First-principles data

PET-OMat-S (machine-learned potential) run on ordered Ta0.2Nb0.8N (#187) finished: volume = 11.1 A^3/atom
MACE-MPA-0 (machine-learned potential) run on ordered MnAs0.25P0.75 (#187) (remark: doubtful: it relaxed to a cell whose proportions differ from the given one's by over 8%) finished: stiffness matrix element C44 = 144.3 GPa, VRH Poisson's ratio = 0.199, v_L (polycrystal) = 4.709 km/s, aggregate shear-wave velocity V_S = 2.887 km/s, Θ_D (elastic) = 408.1 K
GLLB-SC run on ordered Sn0.25Si0.75O2 (#65), shear strain of +2.25% between the [010] and [001] directions finished: directionally averaged hole effective mass (harmonic mean) = 1.720 m_e
PET-OMat-S (machine-learned potential) run on Ta2VN3 (tantalum vanadium nitride) (#31) finished: modulus of rigidity (Hill average) = 219.4 GPa, VRH Young's modulus = 540.5 GPa
AM05 run on BiRuSc2O6 (bismuth ruthenium scandium oxide) (#146), keeping the BiRuFe2O6 lattice finished: density of states N(E) averaged over approximately E_F ± 0.2 eV = 0.412 states/eV per atom, spin polarisation of the electronic states near the Fermi level = -85.03 %, maximum local spin moment = 0.734 Bohr magnetons
GGA-PBEsol run on SrEu (Cmmm) finished: maximum first-shell bond length around strontium = 3.883 Å
GGA-PBE run on PrNi4Bi12 (Im-3) finished: lattice constant a = 9.738 Å
PET-OMAD-S (machine-learned potential) run on C8Hf3Si5 (#81) finished: modulus of rigidity (Hill average) = 65.11 GPa, VRH Young's modulus = 174.6 GPa, stiffness matrix element C11 = 267.8 GPa, stiffness matrix element C12 = 138.1 GPa, stiffness matrix element C13 = 152.3 GPa, stiffness matrix element C33 = 225.5 GPa
GGA-PBEsol run on Al2As5B2Ga (#44), -3% [100] uniaxial strain, lateral dimensions fixed finished: lowest Γ-point phonon frequency excluding acoustic modes (imaginary reported as negative) = 57.40 cm⁻¹
GGA-PBEsol run on calcite-type GaBO3 (R-3c) finished: ε(0) = 10.6
PBE+D3(BJ) run on ordered GaSe0.625S0.375 (#156) finished: formation energy from the elements = -0.62 eV/atom
HSE06@PBE run on Mg2ZrSnO6 (magnesium zirconium tin oxide) (#225) finished: calculated direct band gap = 2.407 eV